orthorhombic Cr₃Ir₁₃ in #38 by TM => calculated band gap Eg 0.00 eV
hexagonal CeCo₂Al₃ in #191 by DFT-PBEsol => mean atomic volume 15.5 Å³/atom
Mg2AuAlTe4 in I-42m by DFT-PBEsol => mean atomic volume 31.3 Å³/atom
monoclinic La₅LuAs₆ in #12 by DFT-PBEsol => electronic density of states near the Fermi level (within about 0.4 eV) 0.172 states/eV per atom
orthorhombic LiAgIn₂Se₄ in #42 by DFT (r2SCAN) => ρ_calc 5.071 g/cm3, ⟨dNN⟩ 2.568 angstrom
epsilon-In₂S₃ by hybrid DFT (HSE06) => calculated smallest direct gap 1.715 eV [observed: In2S3 (β, I41/amd): smallest direct gap = 2.03 eV (300 K, optical)]
monoclinic Ti₅Pd₂NiSi₈ in #6 by DFT (r2SCAN) => minimum distance from Ni to its nearest neighbors 2.421 angstrom, longest Ni bond length in the first coordination shell 2.479 angstrom
Sn2H2Cl4 in P21/c, -1% biaxial strain in the (001) plane by rVV10 => mean atomic volume 24.3 Å³/atom